DFT results

Formula & Symmetry & Functional & Remark & Conduction-band effective mass [m_e] \\
\hline
rhombohedral H$_{6}$S$_{2}$IBr & R3m & rVV10 & doubtful: two programs disagree under rVV10 & 0.32 \\
monoclinic Mg$_{2}$CdHgZnS$_{5}$ & Cm & AM05+U & - & 0.20 \\
orthorhombic La$_{3}$LuS$_{4}$F$_{4}$ & Imm2 & DFT-r2SCAN & - & 0.48 \\
cubic Fr$_{2}$TlInBr$_{6}$ & Fm$\bar{3}$m & HLE16 & - & 0.44 \\
tetragonal Fr$_{2}$MgH$_{4}$ & I4/mmm & r2SCAN+SOC & - & 0.40 \\
SrPbZn2O2S2 & P3m1 & mBEEF & - & 0.33 \\
SnCdHgZnS4 & Pm & DFT-PBEsol & doubtful & 0.41 \\
tetragonal MgZn$_{2}$Se$_{3}$ & I$\bar{4}$m2 & DFT-PBEsol & - & 0.12 \\
monoclinic ZnIn$_{2}$Cl$_{4}$ & C2/m & DFT (LDA) & - & 0.56 \\
triclinic Ag$_{2}$AlGaS$_{2}$Te$_{2}$ & P1 & DFT-r2SCAN & - & 0.16 \\
trigonal LaGeTaO$_{6}$ & P$\bar{3}$1c & DFT-r2SCAN & - & 1.09 \\
trigonal CaMn$_{2}$O$_{8}$ & P$\bar{3}$m1 & mTASK & - & 2.26 \\
orthorhombic SrCaMgAsP & Cmc2$_{1}$ & DFT (LDA) & - & 0.32 \\
triclinic Zn$_{5}$S$_{3}$TeSe & P1 & DFT-PBEsol & - & 0.13 \\
C2BrNO & P-1 & DFT (LDA) & - & 3.01 \\
monoclinic Cd$_{2}$As$_{3}$P & C2 & GLLB-SC & - & 0.24 \\
tetragonal NaAlS$_{2}$ & I$\bar{4}$m2 & OFR2 & - & 0.28 \\
monoclinic Cs$_{2}$KRbPt$_{2}$C$_{4}$ & Cm & LAK & doubtful & 0.38 \\
monoclinic TlInTi$_{2}$O$_{7}$ & C2 & DFT-PBEsol & - & 0.91 \\
rhombohedral Pb$_{4}$ZnS$_{2}$Te$_{3}$ & R3m & DFT (LDA) & - & 0.56 \\
Ca2ZnO3 & Pnma & DFT (LDA) & - & 0.36 \\
tetragonal BeZn$_{2}$CdTe$_{4}$ & P$\bar{4}$2m & TM & - & 0.19 \\
tetragonal AgZn$_{2}$AlSe$_{4}$ & I$\bar{4}$2m & mBJ & - & 0.20 \\
rhombohedral Bi$_{2}$ScAlO$_{6}$ & R$\bar{3}$ & EV93 & - & 0.53 \\